compound  space group  case  functional  remark  result
wurtzite CdO  P63mc, #186  (10-10) plane strained biaxially by +1.5%  DFT-PBEsol  -  energy difference ΔE with respect to the unstrained lattice 1.638 meV/atom; average in-plane stress (σ_xx + σ_yy)/2 (tensile > 0) 1.148 GPa
Mg4SeTe3  I-42m  +1.6% biaxial strain in the (001) plane, other dimensions held  DFT (LDA)  -  energy difference ΔE with respect to the unstrained lattice 3.704 meV/atom; average in-plane stress (σ_xx + σ_yy)/2 (tensile > 0) 1.339 GPa
cubic AlN  F-43m, #216  applied [110]–[001] shear of +1.12%  MACE-MPA-0 (machine-learned potential)  -  energy difference ΔE with respect to the unstrained lattice 0.689 meV/atom; shear stress σ_s 1.844 GPa
Cs2Cu2Cl2IBr  Amm2  +4.5% uniaxial strain along [001], other dimensions held  DFT-r2SCAN  -  energy difference ΔE with respect to the unstrained lattice 4.835 meV/atom; uniaxial stress (tension positive) 0.983 GPa
IrPdO4  Cmmm  +1.5% biaxial strain in the (001) plane  SevenNet-0 (machine-learned potential)  -  energy difference ΔE with respect to the unstrained lattice 2.893 meV/atom; average in-plane stress (σ_xx + σ_yy)/2 (tensile > 0) 2.779 GPa
InGaTe2  I4/mcm, #140  uniaxial strain ∥ [100]: -0.5%  BEEF-vdW  -  energy difference ΔE with respect to the unstrained lattice 0.076 meV/atom; uniaxial stress (tension positive) -0.115 GPa
α-quartz SiO2  -  uniaxial strain ∥ [0001]: +0.5%  DFT-r2SCAN  -  energy difference ΔE with respect to the unstrained lattice 0.102 meV/atom; uniaxial stress (tension positive) 0.515 GPa
SnO2  Pbca, #61  (001) plane strained biaxially by +0.5%  CAM-B3LYP  -  energy difference ΔE with respect to the unstrained lattice 0.561 meV/atom; average in-plane stress (σ_xx + σ_yy)/2 (tensile > 0) 1.641 GPa
Na2LiRhH6  P-3m1, #164  (0001) in-plane biaxial strain of +1.6%, no out-of-plane cell relaxation  PET-MAD-S 1.6 (machine-learned potential)  -  energy difference ΔE with respect to the unstrained lattice 1.101 meV/atom; average in-plane stress (σ_xx + σ_yy)/2 (tensile > 0) 0.898 GPa
Bi4Sb2S3  P-3m1, #164  (0001) plane strained biaxially by +2.25%  DFT (LDA)  -  energy difference ΔE with respect to the unstrained lattice 7.705 meV/atom; average in-plane stress (σ_xx + σ_yy)/2 (tensile > 0) 2.079 GPa
LiRuF6  P312  +3% biaxial strain in the (11-20) plane, other dimensions held  CHGNet 0.3.0 (machine-learned potential)  -  energy difference ΔE with respect to the unstrained lattice 3.465 meV/atom; average in-plane stress (σ_xx + σ_yy)/2 (tensile > 0) 1.319 GPa
Ag4AuSn  C2  -3.6% uniaxial strain along [001]  DFT (LDA)  doubtful  energy difference ΔE with respect to the unstrained lattice 7.503 meV/atom